DFT results

## hydroxylated ZnO(10-10) surface of wurtzite with 3.0 terminal OH, 3.0 bridging OH and 3.0 H2O molecules per nm², C atom (in C2H5S; bonded to 3 H and C) of reacted EtSH (split into C2H5S (on Zn) and H2O (with OH from the slab, with no bond to the surface)), coverage 0.75 × 10¹⁴ cm⁻²
r2SCAN ΔSCF on r2SCAN+rVV10 geometries results
remark: its lab check passed, but had no case like this; other products may be lower
E_B(C 1s) (adsorbate-free surface E_vac = 0, calibrated to one experimental line): 289.26 eV

## bare W(110) slab, C atom (in C8H21N2Si; bonded to 3 H and C, and to W of the surface) of reacted SiH2(NEt2)2 (split into C8H21N2Si (on W) and H (on W)), coverage 0.67 × 10¹⁴ cm⁻²
r2SCAN ΔSCF on r2SCAN+rVV10 geometries results
remark: its lab check passed, but had no case like this; other products may be lower
C 1s binding energy (referenced to the Fermi level, calibrated to one measured line): 285.12 eV

## Pt(111)-(2×2) with 0.25 ML of O in fcc sites, C atom (in C5H4N; bonded to N and C, and to O of the surface) of reacted pyridine (split into C5H4N (on O and Pt) and H (on Pt)), coverage 0.94 × 10¹⁴ cm⁻²
RPBE ΔSCF on r2SCAN+rVV10 geometries results
remark: its lab check passed, but had no case like this; other products may be lower
C 1s binding energy (referenced to the Fermi level, calibrated to one measured line): 286.22 eV

## buckled-dimer Si0.5Ge0.5(100)p(2×2) surface without adsorbates, C atom (bonded to H and 2 C, and to Si of the surface) of intact adsorbed RuCp2, coverage 0.82 × 10¹⁴ cm⁻²
r2SCAN ΔSCF on r2SCAN+rVV10 geometries results
remark: its lab check passed, but had no case like this; one random arrangement of the alloy; partly dissociated, with a bond stretched by over 18%
E_B(C 1s) (adsorbate-free surface E_vac = 0, calibrated to one experimental line): 289.25 eV

## Mo(110), with half a layer of O in threefold hollows (2×1), C atom (bonded to 3 H and N; one of 8 alike) of intact adsorbed Ti(NMe2)4, coverage 0.89 per nm²
RPBE ΔSCF on r2SCAN+rVV10 geometries results
remark: its lab check passed, but had no case like this; at best metastable, as a reacted form is lower
C 1s binding energy (referenced to the Fermi level, calibrated to one measured line): 285.08 eV

## (-111)-oriented monoclinic HfO2 after surface hydroxylation (2.3 × 10¹⁴ terminal and 2.3 × 10¹⁴ bridging OH groups/cm²), C atom (in C8H20N2OTa; bonded to N and 3 C) of the adsorbed product of the step O-Ta(NtBu)(NEt2)2* + H2O → O-Ta(NtBu)(NEt2)(OH)* + HNEt2 (earlier: Ta(NtBu)(NEt2)3 binds at O-H and loses NEt2 as HNEt2), coverage 0.76 × 10¹⁴ cm⁻²
PBEsol ΔSCF on r2SCAN+rVV10 geometries results
remark: its lab check passed, but had no case like this; the product may have lower forms
E_B(C 1s) (adsorbate-free surface E_vac = 0, calibrated to one experimental line): 290.71 eV

## hydroxylated (010) surface of β-Ga2O3 with OH densities of 5.8 nm⁻² (terminal) and 5.8 nm⁻² (bridging), C atom (in C11H25HfN3; bonded to H, 2 C and Hf; one of 5 alike) of reacted HfCp(NMe2)3 (turned into C11H25HfN3 (with H2 from the slab, on O)), coverage 0.73 × 10¹⁴ cm⁻²
PBEsol ΔSCF on r2SCAN+rVV10 geometries results
remark: its lab check passed, but had no case like this; other products may be lower
E_B(C 1s) (adsorbate-free surface E_vac = 0, calibrated to one experimental line): 289.97 eV

## beta-Si3N4 (0001) (clean surface), C atom (bonded to 3 H and C; one of 4 alike) of intact adsorbed Hf(NEtMe)4, coverage 0.67 × 10¹⁴ cm⁻²
HSE06 ΔSCF on r2SCAN+rVV10 geometries results
remark: its lab check passed, but had no case like this; the surface is metastable, as it has a lower form; partly dissociated, with a bond stretched by over 18%
E_B(C 1s) (adsorbate-free surface E_vac = 0, calibrated to one experimental line): 290.44 eV

## amorphous Al2O3 with 7.2 OH per nm², C atom (bonded to 3 H and C; 2.6 Å above the adsorbate-free surface's top heavy atom) of intact adsorbed Zr(NEtMe)4, coverage 0.45 per nm²
r2SCAN ΔSCF on r2SCAN+rVV10 geometries results
remark: its lab check passed, but had no case like this; one small patch, and a learned potential made the glass; the surface is metastable, as it has a lower form; at best metastable, as a reacted form is lower; a bond of the surface opens
E_B(C 1s) (adsorbate-free surface E_vac = 0, calibrated to one experimental line): 289.71 eV

## Ge(100)(2×1) with 0.5 ML OH and 0.5 ML H paired on each dimer, with OH confined to one side of the row, C atom (in C4H10AlO; bonded to 3 H and C; one of 2 alike) of the adsorbed product of the step O-H* + AlMe2(OiPr) → O-AlMe(OiPr)* + CH4, coverage 0.78 × 10¹⁴ cm⁻²
HSE06 ΔSCF on r2SCAN+rVV10 geometries results
remark: its lab check passed, but had no case like this; the product may have lower forms
E_B(C 1s) (adsorbate-free surface E_vac = 0, calibrated to one experimental line): 289.17 eV

## hydroxylated α-cristobalite SiO2(101) (single silanols, 4.9 OH/nm²), C atom (in C6H13O3V; bonded to 3 H and C; C-C 1.49 Å; one of 2 alike) of the adsorbed product of the step O-VO(OiPr)2* + H → O-VO(OiPr)(OCMe2)* + H2 (earlier: VO(OiPr)3 binds at O-H and loses OiPr as iPrOH), coverage 0.61 × 10¹⁴ cm⁻²
PBEsol ΔSCF on r2SCAN+rVV10 geometries results
remark: its lab check passed, but had no case like this; the product may have lower forms; less sure, as electrons probably drifted into a level that the hole pulls down
E_B(C 1s) (adsorbate-free surface E_vac = 0, calibrated to one experimental line): 290.67 eV

## bare GaN(10-10), C atom (in C8H13Pt; bonded to 3 H and C) of reacted Pt(MeCp)Me3 (split into C8H13Pt (on Ga and N) and CH3 (on Ga)), coverage 1.01 per nm²
r2SCAN ΔSCF on r2SCAN+rVV10 geometries results
remark: its lab check passed, but had no case like this; other products may be lower
E_B(C 1s) (adsorbate-free surface E_vac = 0, calibrated to one experimental line): 290.22 eV